Calculated properties

At the r²SCAN molecular dynamics level, a recoiling Ga atom in GaP [F-43m] (bonded to 4 P, 144-atom cell at 0 K, kicked about 3° off [110], 38° from pointing at a bonded neighbour, on a line that passes 0.2 Å from the Ga atom 3.9 Å ahead, one trajectory after a recoil of 14.3 eV) shows a kinetic energy of the primary knock-on atom at 59.74 fs of 2.23 eV, a kinetic energy of the primary knock-on atom at 88.52 fs of 1.15 eV, a kinetic energy of the primary knock-on atom at 131.21 fs of 0.26 eV, a kinetic energy of the primary knock-on atom at 195.5 fs of 0.05 eV, a kinetic energy of the primary knock-on atom at 289.42 fs of 0.01 eV and a kinetic energy of the primary knock-on atom at 435.51 fs of 0.03 eV. According to r²SCAN molecular dynamics, the Al knock-on in AlF3 (α-AlF3 structure, bonded to 6 F, 176-atom supercell at 0 K, recoil about 3° from [10-10] and 40° from the nearest bond direction, passing 1.1 Å from the F atom 1.4 Å ahead, single trajectory at a 81 eV recoil) has a kinetic energy of the primary knock-on atom at 3.28 fs of 72.31 eV, a kinetic energy of the primary knock-on atom at 4.72 fs of 65.56 eV, a kinetic energy of the primary knock-on atom at 7.28 fs of 62.15 eV, a kinetic energy of the primary knock-on atom at 11.01 fs of 59.45 eV, a kinetic energy of the primary knock-on atom at 15.95 fs of 52.77 eV and a kinetic energy of the primary knock-on atom at 23.67 fs of 28.39 eV. At the r²SCAN molecular dynamics level, the Te knock-on in Sb2Te3 (tetradymite structure, 3-fold coordinated by Sb, 140-atom supercell at 0 K, r2SCAN+rVV10 lattice constants, recoil ~3° from [000-1] and 121° from a bond direction, impact parameter 2.2 Å with the Sb atom 4.8 Å ahead, single trajectory at 10.9 eV recoil energy) shows a kinetic energy of the primary knock-on atom at 7.97 fs of 10.68 eV, a kinetic energy of the primary knock-on atom at 10.77 fs of 10.53 eV, a kinetic energy of the primary knock-on atom at 16.43 fs of 10.14 eV, a kinetic energy of the primary knock-on atom at 25.15 fs of 9.44 eV, a kinetic energy of the primary knock-on atom at 37.32 fs of 8.30 eV and a kinetic energy of the primary knock-on atom at 54.02 fs of 6.26 eV. At the r²SCAN molecular dynamics level, the As knock-on in AlAs [F-43m] (one simulation of a primary knock-on atom with 4 bonds to aluminum, 0 K cell of 144 atoms, launched with 14.3 eV roughly 3° off [111] and 68° from head-on toward a bonded neighbor, launch line passing 2.1 Å from the aluminum atom 4.2 Å ahead) shows a kinetic energy of the primary knock-on atom at 675.8 fs of 0.06 eV and a kinetic energy of the primary knock-on atom at 1011.81 fs of 0.04 eV.